O-vacancy–N complex near the interface of non-crystalline Al2O3 on ZnO(11-20), 0.5 Å into the amorphous Al2O3 from interface 1 by TASK (remark: one site in one model; the same calculation in HSE06 missed its lab check) => ε(0/-1) − E_VBM, ZnO 1.18 eV
amorphous Al2O3 with 7.2 F atoms/nm², C atom (bonded to 3 H and Si; C-Si 1.87 Å) of intact adsorbed SiMe2(NMe2)2, coverage 0.90 per nm² by r2SCAN+rVV10 (remark: one small patch, and a learned potential made the glass; the surface is metastable, as it has a lower form) => C–H bond length 1.09 Å, vertical distance above the highest heavy atom of the adsorbate-free surface 3.2 Å
amorphous In-Zn mixed oxide with a molar In-to-Zn ratio of 1:2, O atom (neighbours Zn at 1.95 Å (which has 4 O), Zn at 1.98 Å (4 O), In at 2.04 Å (5 O), Zn at 2.06 Å (4 O); 3.08 Å from the defect) at an O vacancy with one H 3.9 Å away (charge -1; as H on metal; the missing O was bonded to 1 In and 3 Zn; the metals nearest to the vacant site are In at 1.7 Å, Zn at 1.8 Å, In at 2.4 Å, In at 2.5 Å and Zn at 3.2 Å) by LAK ΔSCF on r2SCAN geometries (remark: not checked against measurements; a learned potential made the glass; it may ionize in a larger cell; metals trap two of the electrons, and in HSE06 such forms are almost never as stable as charge +1; includes a lasting rearrangement of the glass; without the cell's charged background, about 0.2 eV higher per unit of positive charge) => O 1s core-level binding energy shift relative to the O average in the defect-free film -0.14 eV
low-density a-InGaZnO4 (ρ = 4.75 g/cm³), O atom (neighbours Zn at 1.85 Å (which has 3 O), Zn at 1.93 Å (4 O), In at 2.04 Å (4 O); 2.91 Å from the defect) at an O vacancy (charge 0; the missing O was bonded to 1 In and 1 Ga; nearest metals In at 1.6 Å, Ga at 1.6 Å, In at 3.2 Å, Zn at 3.6 Å and Ga at 3.8 Å) by r2SCAN with half a core hole (remark: such values missed their lab check; a learned potential made the glass) => oxygen K-edge absorption threshold shift ΔE relative to the same atom in the absence of the defect -0.04 eV, change in oxygen K-edge X-ray absorption centroid energy from that of the same atom without the defect -0.14 eV
gaseous VCp2, name: bis(cyclopentadienyl)vanadium by G0W0@ωB97X-D3(BJ)//ωB97X-D3(BJ) (remark: not checked against measurements) => EB of occupied level 7 (numbered from the HOMO, degenerate levels grouped) 12.5 eV, EB of occupied level 8 (numbered from the HOMO, degenerate levels grouped) 13.0 eV, EB of occupied level 9 (numbered from the HOMO, degenerate levels grouped) 13.5 eV, EB of occupied level 10 (numbered from the HOMO, degenerate levels grouped) 13.7 eV, EB of occupied level 11 (numbered from the HOMO, degenerate levels grouped) 17.4 eV, EB of occupied level 12 (numbered from the HOMO, degenerate levels grouped) 17.8 eV
silicon vacancy near the interface between SiO2 and Si0.75Ge0.25(110) strained to the Si lattice, 8.7 Å into the Si0.75Ge0.25 from interface 1, at a site bonded to 4 Si by hybrid DFT (HSE06) (remark: one site in one model; one charge is only metastable; a nearby site is lower; a lower state of another sort isn't counted; not converged with the cell's size; this method missed its lab check) => position of the vertical +1 → 0 level above the top of the valence band of Si0.75Ge0.25 0.07 eV, Franck-Condon relaxation energy in charge state 0 after the vertical transition from +1 0.33 eV, mass-weighted atomic displacement on charge capture or emission, ΔQ (+1/0) 10.3 amu^½ Å
As2Se3 (amorphous), reaction As-Se + HCl → As-Cl + H-Se of one molecule with one As-Se bond, at one 2.41 Å bond picked as typical, with the attacked As bonded to 3 Se, and the leaving Se to 2 As at an angle of 93° to the bond by r2SCAN+rVV10 (remark: barely checked against measurements; a learned potential made the glass; probably about 0.2 eV too low, to judge by coupled cluster on molecules; the highest of 2 saddles) => transition state energy ETS (referenced to the free gas and pristine glass) 0.97 eV
amorphous In-Zn oxide (In:Zn = 1:5), O atom (bonded to 5 Zn; to 4 Zn without the defect; 3.28 Å from the defect) at interstitial H (charge -1; as a hydroxyl; nearest metals Zn at 2.4 Å, Zn at 2.4 Å, Zn at 2.7 Å, Zn at 2.7 Å and Zn at 3.0 Å) by DFT (r2SCAN) (remark: not checked against measurements; a learned potential made the glass; it may ionize in a larger cell; metals trap two of the electrons, and in HSE06 such forms are almost never as stable as charge +1; includes a lasting rearrangement of the glass; without the cell's charged background, about 0.2 eV higher per unit of positive charge; with the core hole its sign may differ) => O 1s XPS binding energy shift (initial-state approximation) referenced to the mean of all O sites in the defect-free film 0.00 eV, change in the atom's initial-state O 1s binding energy on introducing the defect 0.03 eV